MgTi2O4 [I41/amd] by PBEsol -> DOS within ~0.4 eV of E_F 0.567 states/eV per atom
CeIr2Si2 [Cmme] by LDA -> DOS within ~0.4 eV of E_F 1.152 states/eV per atom, spin polarization around the Fermi energy 10.54 %, largest local spin magnetic moment μ_spin 0.152 μB
HfZrNb2O8 [P422, No. 89] by revTPSS -> DOS within ~0.4 eV of E_F 0.507 states/eV per atom
Ru3Ir5 [Amm2], neutral Ru vacancy (site 2 of 3), 32-atom cell by PBEsol -> DOS within ~0.4 eV of E_F 0.988 states/eV per atom
InAlNSb [P3m1, No. 156], point defect Sb_Al^0, 36 atoms per supercell by PBE -> DOS within ~0.4 eV of E_F 0.261 states/eV per atom
Si3GeSn2 [P3m1] by PBE -> DOS within ~0.4 eV of E_F 0.050 states/eV per atom
TaNbN2 [P-6m2] by RPBE -> DOS within ~0.4 eV of E_F 0.085 states/eV per atom
Ta3NbC3 [R3m] by r2SCAN -> DOS within ~0.4 eV of E_F 0.287 states/eV per atom